DFT results

When AlB2-type ScB2 (space group P6/mmm) (+3% uniaxial strain along [0001]) is calculated with SevenNet-0 (machine-learned potential), the softest optical mode frequency at q = 0 (negative if unstable) is 293.9 cm-1.
When MgCd3Zn2S6 (space group P3m1) is calculated with PET-MAD-S 1.6 (machine-learned potential), the softest optical mode frequency at q = 0 (negative if unstable) is 28.37 cm-1, the orientation-averaged phonon thermal conductivity at 300 K is 6.245 W/(m·K), the lattice thermal conductivity κ_⊥ (normal to c) at 300 K is 7.096 W/(m·K), the κ_L along the c axis at 300 K is 4.543 W/(m·K) and the direction-averaged lattice contribution to the thermal conductivity at 300 K with every element isotopically pure is 6.468 W/(m·K).